ZrWSe2Te2 [P3m1, trigonal] | DFT-LDA (remark: doubtful) | mean density of states in a window of roughly ±0.4 eV centred on EF: 0.509 states/eV per atom
RuIr2NbO8 [Imm2, orthorhombic] | WC | mean density of states in a window of roughly ±0.4 eV centred on EF: 0.413 states/eV per atom
TaNbIn2Se4 [P-6m2], at 1.5 GPa | DFT (PBEsol) | mean density of states in a window of roughly ±0.4 eV centred on EF: 0.366 states/eV per atom
ordered In0.5Ga0.5Te0.5Se0.5 [P2/m, monoclinic] | DFT (PBEsol) | mean density of states in a window of roughly ±0.4 eV centred on EF: 0.373 states/eV per atom
Hf2Zr5N7 [C2/m, monoclinic], biaxially strained by -1.2% in the (010) plane | DFT (PBEsol) | mean density of states in a window of roughly ±0.4 eV centred on EF: 0.308 states/eV per atom | energy difference ΔE with respect to the unstrained lattice: 5.809 meV/atom | mean in-plane stress (negative in compression): -6.611 GPa
VSi [Amm2, orthorhombic] | PBE+D2 | mean density of states in a window of roughly ±0.4 eV centred on EF: 0.635 states/eV per atom
NbW3O8 [P2/m, monoclinic] | r2SCAN meta-GGA | mean density of states in a window of roughly ±0.4 eV centred on EF: 0.355 states/eV per atom
Fe3P2O10 [C2/m], +1% uniaxial strain along [100] | BLYP | mean density of states in a window of roughly ±0.4 eV centred on EF: 0.308 states/eV per atom | spin polarization near the Fermi level: -33.06 % | largest atomic spin magnetic moment: 3.821 μB
GaB3N2P2 [Cm], -1% biaxial strain in the (001) plane | PBE+D3(BJ) | mean density of states in a window of roughly ±0.4 eV centred on EF: 0.091 states/eV per atom | energy difference ΔE with respect to the unstrained lattice: 2.239 meV/atom | mean in-plane stress (negative in compression): -3.334 GPa
CSi5 [Amm2, orthorhombic] | DFT (PBE) | mean density of states in a window of roughly ±0.4 eV centred on EF: 0.102 states/eV per atom
LiNbSO [P222_1, orthorhombic] | DFT (PBE) | mean density of states in a window of roughly ±0.4 eV centred on EF: 0.441 states/eV per atom | relative energy E_rel (reference: Pmm2 ordering): 65.75 meV/atom
Ta5WN6 [Cm] | DFT (PBE) | mean density of states in a window of roughly ±0.4 eV centred on EF: 0.251 states/eV per atom
LuPt4P2 [P42/mnm] | SCAN | mean density of states in a window of roughly ±0.4 eV centred on EF: 0.289 states/eV per atom
ordered Ta0.5Nb2.5Mo3Al2 [C2, monoclinic], biaxially strained by +1.2% in the (001) plane | r2SCAN meta-GGA (remark: doubtful) | mean density of states in a window of roughly ±0.4 eV centred on EF: 0.806 states/eV per atom
Au2In6Bi [P-3m1] | r2SCAN meta-GGA | mean density of states in a window of roughly ±0.4 eV centred on EF: 0.360 states/eV per atom
CoNi7Al8 [Pmmm, orthorhombic] | BLYP | mean density of states in a window of roughly ±0.4 eV centred on EF: 0.461 states/eV per atom | spin polarization near the Fermi level: -2.15 % | largest atomic spin magnetic moment: 0.456 μB